Ga interstitial near the amorphous HfO2/amorphous In3GaZn2O8 interface, 0.0 Å into the amorphous In3GaZn2O8 from interface 2, bonded to 4 O at charge +3, bonded to 1 Ga + 3 O at charge +1; TASK (remark: one site in one model; a metastable level in HSE06; the glass itself may hold the carrier; includes a wider rearrangement of the stack; not converged with the cell's size; the same calculation in HSE06 missed its lab check); ε(+2/+1) − E_VBM, a-In3GaZn2O8 1.63 eV